Calculated properties

[optB88-vdW] PdSn₄ (C2/m, No. 12), Pb-for-Sn substitution (site 3 of 3), 1 in every 24 substituted (remark: doubtful: it includes the strain energy of another functional's geometry): energy of substitution = 0.09 eV
[r²SCAN] CrB₄ (Pnnm, No. 58), (001) face, 5.7 Å thin film: average DOS within approximately ±0.2 eV of the Fermi level = 0.468 states/eV per atom
[r²SCAN] In₆NPAs₄ (C2, No. 5), neutral P-on-As antisite defect (site 2 of 4), periodic cell with 36 atoms: avg. 1NN radial relaxation around the defect (+ outward, − inward) = -0.058 Å, largest host-atom relaxation distance = 0.074 Å
[BEEF-vdW] ZrTiSi (P4/nmm, No. 129), (100) face, 3.8 Å thin film: average DOS within approximately ±0.2 eV of the Fermi level = 1.627 states/eV per atom
[r²SCAN+D3(BJ)] ordered TaSe₀.₂₅S₁.₇₅ (Pm, No. 6) (remark: doubtful: the cells may differ in a second way, such as a distortion that only some of them made, so their differences needn't come from the stated change): average DOS within approximately ±0.4 eV of the Fermi level = 0.484 states/eV per atom, energy of mixing ΔE_mix (reference states: TaSe₂ and TaS₂, both in space group R3m) = -0.243 meV per atom
[HSE06] Ta₄B₇P (Cmmm, No. 65), close dopant pair (remark: doubtful: it includes the strain energy of another functional's geometry): E_int of the pair (< 0 for attraction) = -0.346 eV
[PET-OMat-S (machine-learned potential)] NbW8 (I4/mmm): elastic stiffness c44 = 113.8 GPa, Poisson's ratio (Voigt–Reuss–Hill average) = 0.305, polycrystalline longitudinal sound velocity = 5.029 km s⁻¹, transverse acoustic velocity v_T in polycrystalline form = 2.666 km s⁻¹, Debye characteristic temperature from elastic data = 349.3 K
[HSE06] Sc2Mn2CSi2 (I4/mmm), (100) surface, 9.4 Å film (remark: doubtful: it includes the strain energy of another functional's geometry): γ_surf = 2.12 J m⁻²
[PET-OMAD-S (machine-learned potential)] Ga2STe2 (Imm2): atomic volume = 27.7 Å³ per atom
[HSE06] ReFeP (Pnma, No. 62), (010) face, 7.5 Å thin film (remark: doubtful): workfunction = 4.76 eV
[HSE06] Sc₂Te₃ (Immm, No. 71), (010) face, 14.4 Å thin film: mean NN distance = 2.859 Å, z_max − z_min of the slab's atomic positions = 12.67 Å, closest atom–atom distance = 2.778 Å
[PBEsol+DMFT] Be₁₂Fe (I4/mmm, No. 139): largest lasting magnetic moment of any d shell in the paramagnetic regime = 0.247 μB, max. d-shell μ_inst = 1.633 μB
[MS-PBEl] Ti₃PtSi₄ (Pm, No. 6), W-for-Ti substitution (site 3 of 3), 1 in every 12 substituted: average DOS within approximately ±0.4 eV of the Fermi level = 0.552 states/eV per atom
[r²SCAN] Pd₂Al (Pnma, No. 62), Au-for-Pd substitution (site 2 of 2), 1 in every 16 substituted: energy of substitution = 0.56 eV
[PBEsol] Ag₆ZnGa₅ (C2/m, No. 12): computed bandgap energy = 0.00 eV
[r²SCAN] CaMg2CdTe3Se (Immm) (remark: doubtful: the cell and its end members may not have kept one structure): energy of mixing ΔE_mix (reference states: CaMg₂CdSe₄ and CaMg₂CdTe₄, both in space group I4/mmm) = 10.87 meV per atom
[PBEsol] MgRuO₄ (P2/c, No. 13): incompressibility = 143 GPa
[r²SCAN+rVV10] TiCoP (Pnma, No. 62), (010) face, 7.0 Å thin film: γ_surf = 3.13 J m⁻²
[PBEsol] Na₃Ca₂TaO₆ (Fddd, No. 70), (001) face, 9.8 Å thin film: electron affinity χ = 1.02 eV
[r²SCAN] NbMoSi (Pnma, No. 62): average DOS within approximately ±0.4 eV of the Fermi level = 0.641 states/eV per atom
[PBEsol] U₂Rh₂In (P4/mbm, No. 127), neutral vacant In site, periodic cell with 30 atoms: average DOS within approximately ±0.4 eV of the Fermi level = 2.329 states/eV per atom, spin polarization around the Fermi energy = 50.42 %, total spin magnetic moment of the cell = 17.42 μB, maximum spin magnetic moment on a single atom = 1.320 μB
[SevenNet-l3i5 (machine-learned potential)] MgCd₂ZnSe₄ (P3m1, No. 156): atomic volume = 27.7 Å³ per atom
[LDA] In₃AlN₃As (Pm, No. 6), Te-for-As substitution, 1 in every 4 substituted: average DOS within approximately ±0.4 eV of the Fermi level = 0.174 states/eV per atom
[PBEsol] CrTi₂MoN₄ (P3m1, No. 156), (112̄0) face, 7.0 Å thin film: γ_surf = 2.53 J m⁻²
[LDA] TaSi2 (P3112), V substituting for Si, 1 in 18 (remark: doubtful: it includes the strain energy of another functional's geometry): energy of substitution = 1.58 eV
[r²SCAN] Hf₃Cr₃AsP₂ (P6̄2m, No. 189): calculated density = 10.49 g/cm^3, mean NN distance = 2.513 Å, unit-cell parameter a = 6.654 Å, c-axis lattice parameter = 3.420 Å, average distance between P and its 6 nearest neighbours = 2.576 Å, average distance between As and its 6 nearest neighbours = 2.419 Å
[HSE12] BaSrZnAl (R3m, No. 160), (112̄0) face, 8.9 Å thin film: workfunction = 2.81 eV
[r²SCAN] Cu₃Sn (Pm3̄m, No. 221), (111) face, 6.6 Å thin film: γ_surf = 0.81 J m⁻²
[PBEsol] Nb₇Ru (I4/mmm, No. 139): elastic stiffness c33 = 323.8 GPa, elastic stiffness c44 = 56.77 GPa, Poisson's ratio (Voigt–Reuss–Hill average) = 0.345, polycrystalline longitudinal sound velocity = 5.657 km s⁻¹, transverse acoustic velocity v_T in polycrystalline form = 2.750 km s⁻¹, Debye characteristic temperature from elastic data = 358.6 K
[rVV10] BaRhAl₆ (P4/mmm, No. 123), neutral vacant Rh site, 32-atom supercell, referenced to the pure elements (remark: doubtful: it includes the strain energy of another functional's geometry): formation energy E_f = 3.06 eV
[PBEsol] Ag₂Al (C2/c, No. 15): atomic volume = 16.1 Å³ per atom
[PBEsol] Cd₃ZnSe₂Te₂ (Pmm2, No. 25), neutral Cd-on-Te antisite defect (next to 4 Cd), 32-atom supercell, referenced to the pure elements: formation energy E_f = 2.38 eV